With hybrid DFT (HSE06), we obtain for a substitutional carbon impurity at the oxygen site (CO) in Cd$_2$P$_6$O$_{17}$ in P2$_1$/c, #14 (2a site at (0, 0, 0)) (remark: By its imaginary polar vibration the perfect crystal would distort at 0 K, and these numbers are for the undistorted form) a (+2/+1) defect level above the top of the valence band of 1.35 eV, a (+2/+1) defect level below the bottom of the conduction band of 5.09 eV, a (+1/0) defect level above the top of the valence band of 2.08 eV, a (+1/0) defect level below the bottom of the conduction band of 4.36 eV, a (0/-1) defect level above the top of the valence band of 3.55 eV and a (0/-1) defect level below the bottom of the conduction band of 2.90 eV.
With DFT (r2SCAN), we obtain for S at infinite dilution in L12 scandium trialuminide in Pm$\bar{3}$m, #221 (remark: it replaces Al) a solution energy referenced to the solute chemical potential at saturation of 3.11 eV and a relaxation volume ΔV$_{rel}$ of 1.2 Å³ per solute atom.
With r2SCAN with HSE06 band edges, we obtain for a substitutional magnesium impurity at the indium site (MgIn) in CaInF$_5$ in C2/c, #15 (at the allowed chemical potentials that minimize its formation energy) (remark: further charges may be stable) a defect formation energy with E$_F$ halfway between the VBM and CBM of -0.03 eV.
With r2SCAN+U, we obtain for the (100) surface of Cs3NiF7 in P4/mbm (ending in Cs over F, from the bulk band edges) a conduction band minimum below the vacuum level of 4.77 eV.
With hybrid DFT (HSE06), we obtain for the Ba$_3$MgPtO$_6$(10$\bar{1}$1) surface in R$\bar{3}$c, #167 (Ba termination above O, from the bulk band edges) an E$_{vac}$ − E$_{VBM}$ of 4.54 eV.
With r2SCAN with HSE06 band edges, we obtain for a substitutional lithium impurity at the strontium site (LiSr) in Sr$_3$Ge$_2$B$_6$O$_{16}$ in P$\bar{1}$, #2 (1a site at (0, 0, 0)) (remark: further charges may be stable) a 0–0 transition energy for electron capture starting from charge state 0 of 4.67 eV, a reorganization energy for electron capture by the q = 0 defect of 1.54 eV, an average vibrational quantum for electron capture by a centre of charge 0 of 88 meV, a classical activation energy for non-radiative electron capture by a centre of charge 0 of 1.59 eV, a photoluminescence peak energy for radiative recombination of a conduction-band electron with the defect in charge state 0 of 3.13 eV and an emission FWHM at room temperature for electron capture in charge state 0 of 0.90 eV.
With r2SCAN with HSE06 band edges, we obtain for a substitutional magnesium impurity at the yttrium site (MgY) in Y$_3$CuO$_6$ in P$\bar{1}$, #2 (2i site, fractional coordinates 0.39, 0.47, 0.73, in equilibrium with the competing phases the host would decompose into) (remark: further charges may be stable) a defect formation energy with E$_F$ halfway between the VBM and CBM of 1.40 eV.
Calculations on the ZnIrF$_6$(01$\bar{1}$2) surface in R$\bar{3}$, #148 (F termination above 2 F) with DFT (r2SCAN) yield an atom-projected moment m of the Ir atoms closest to the surface of 0.49 μ_B.